Compound  Space group  System  experiment  Theory  Remark  Result
Cr3In2O12  R-3, #148  (01-12)-oriented surface, nonmagnetic calculation  -  r²SCAN  -  ionization potential (IP) 8.26 eV
MoAc6O12  R-3, #148  -  -  r²SCAN  -  average volume per atom 17.6 Å³/atom
Na4P2Se6  P-1  -  -  r²SCAN+rVV10  -  average volume per atom 25.2 Å³/atom
GaOF  Pnma  -  -  r²SCAN+rVV10  -  E_form -2.47 eV atom⁻¹
W2As3S4  P312, #149  -  -  vdW-DF-cx  -  average volume per atom 21.5 Å³/atom
B1 CdSe  -  start: HSE06  CdSe (phase not stated): band gap 1.82 eV (77 K)  GW (G₀W₀@HSE06)  -  calculated VBM–CBM gap 0.59 eV
Hf7Tl2N6  R-3m, #166  (0001)-oriented surface  -  r²SCAN  -  surface energy per unit area 0.19 J/m²
TaHf2ScC4  P4/mmm, #123  dilute-limit O incorporation  -  r²SCAN  -  solution energy of O on the C site -7.46 eV; C-site substitutional solution enthalpy of O at solute saturation -0.79 eV; volume change per O atom substituting for C -2.2 Å3
CdKAs  Pnma, #62  -  -  r²SCAN+rVV10  -  rigidity modulus 25 GPa; Young's modulus 62 GPa
Mg4ON2  Fd-3m, #227  (310)-oriented surface  -  r²SCAN+rVV10  may be polar  surface energy per unit area 1.78 J/m²
BeSiAs2  Pna21, #33  (120)-oriented surface  -  r²SCAN  -  ionization potential (IP) 5.19 eV
WTi2O7  P21/m, #11  -  -  r²SCAN+rVV10  -  rigidity modulus 59 GPa; Young's modulus 151 GPa
Bi2Ga4O9  Pbam  (001) surface  -  r²SCAN  -  surface energy per unit area 0.80 J/m²
Pb2BaF6  P-3m1, #164  -  -  r²SCAN+U  -  E_form -3.11 eV atom⁻¹
AgIrS2O8  C2/m, #12  -  -  r²SCAN  -  mass per unit volume 5.42 g/cm3; energy relative to the most stable decomposition products -4 meV atom⁻¹; E_coh per atom 4.30 eV atom⁻¹
ZnCa2Ge2O7  P-421m, #113  -  -  r²SCAN  -  bulk modulus B_0 88 GPa